At the scalar-relativistic PBE0 level, an isolated system of one neutral scandium atom and one neutral barium atom (lowest electronic state found, unrestricted calculation) (remark: unlike r2SCAN's) shows a Nα − Nβ at R = 0.4 Å of 3 and a Nα − Nβ at R = 2.2 Å of 1.
At the scalar-relativistic r²SCAN level, an isolated system of one neutral niobium atom and one neutral hafnium atom (lowest electronic state found, unrestricted calculation) (remark: spin-contaminated, so the true ground state's may differ) shows a Nα − Nβ at R = 1.8 Å of 1.